DFT results

With r2SCAN+rVV10, we obtain for an m-HfO2 (111) slab in vacuum (P21/c, 5 cation layers) (adsorbate-free) (remark: not checked against measurements) an average surface M–O_2c bond length of 1.99 angstrom, a ⟨q_Bader⟩ of surface O_2c of -1.26 e, an average surface M–O_3c bond length of 2.14 angstrom, a ⟨q_Bader⟩ of surface O_3c of -1.33 e, an average surface M–O_4c bond length of 2.20 angstrom and a ⟨q_Bader⟩ of surface O_4c of -1.34 e.